DFT results

formula, symmetry, case, functional, max. long-lived d moment (PM state) [Bohr magnetons], max. instantaneous d moment [Bohr magnetons]
orthorhombic Zn₇NiCa₂, C222, "substitutional Au on the Zn site (site 2 of 5), 1 of 21 replaced", PBEsol+DMFT, 0.059, 0.870
hexagonal Ni₂Si, P6̄2m, "substitutional As on the Si site (11-fold site), 1 of 9 replaced", PBEsol+DMFT, 0.031, 0.976
cubic InTi₃N, Pm3̄m, "substitutional Sn on the Ti site, with 16.7% tin", PBEsol+DMFT, 0.351, 1.607
MnCo2Ge, Fm-3m, "Al substituting for Mn, 1 in 8", PBEsol+DMFT, 3.366, 3.554